| Crystal | Space group | Case | Method | Remark | Result | observed |
|---|---|---|---|---|---|---|
| CrGa$_2$S$_4$ | P$\bar{3}$m1 | - | HSE06 | - | calculated electronic band gap 0.00 eV | - |
| BeZn$_2$S$_3$ | Imm2 | - | PBEsol | - | wavenumber of the lowest-lying optical phonon at the Brillouin zone centre (negative if imaginary) 93.40 cm⁻¹; mean electronic dielectric constant ε$_∞$ 5.849; orientationally averaged refractive index in the long-wavelength limit 2.418 | - |
| CuAgCoBr4 | I-4 | - | SevenNet-0 (machine-learned potential) | - | cell volume per atom 29.3 Å³/atom | - |
| D03 Mn$_3$Ga | - | - | r2SCAN | not the ground state; doubtful | magnetic moment 1.62 μB/atom | Mn3Ga (cubic D0_3, Fm-3m): saturation moment per atom = 0.133 μB (film, 300 K, on V-buffered MgO, possible atomic disorder) |
| Mg$_4$ZnS$_4$Se | R3m | - | PBEsol | - | hole eff. mass (directional harmonic avg.) 0.428 m_e | - |
| ZrAgGa2 | P4/mmm | - | r2SCAN | - | density ρ 8.028 g/cc; ⟨d$_{NN}$⟩ 2.886 angstrom; lattice parameter a 4.213 angstrom; unit-cell edge length c 3.946 angstrom; mean distance between the silver site and the 12 closest atoms 2.917 angstrom | - |
| GaAlPSb | P$\bar{4}$m2 | at 1.5 GPa | r2SCAN | - | volume change -2.070 % | - |
| SrCu2O2 | I41/amd | - | PET-OMAD-S (machine-learned potential) | - | isotropic average of the lattice thermal conductivity tensor at room temperature 1.543 W/(m K); 300 K lattice thermal conductivity (LTC) transverse to the c axis 1.491 W/(m K); phonon thermal conductivity along the c-axis at room temperature 1.647 W/(m K); average lattice thermal conductivity of the isotopically pure crystal at room temperature 1.546 W/(m K) | - |
| NbRh$_2$Hg | I4/mmm | - | SevenNet-l3i5 (machine-learned potential) | doubtful: it relaxed to a cell whose proportions differ from the given one's by over 8%; without LO-TO splitting | highest Γ-point phonon frequency 166 cm⁻¹ | - |
| Mg$_2$BiSbO$_6$ | R$\bar{3}$ | - | SevenNet-0 (machine-learned potential) | - | cell volume per atom 13.5 Å³/atom | - |
| Ge$_3$HfO$_8$ | C2/m | - | PET-OMAD-S (machine-learned potential) | - | Hill shear modulus 117.5 GPa; Hill Young's modulus E$_H$ 299.7 GPa; isotropic Poisson ratio (VRH) 0.275; polycrystalline P-wave velocity 7.275 km/s; S-wave velocity of the polycrystalline material 4.052 km/s; elastic-constant Debye temperature T$_D$ 620.7 K | - |
| Zr$_3$ScCd$_4$ | I4mm | - | r2SCAN+SOC | - | E$_f$ -0.17 eV atom⁻¹ | - |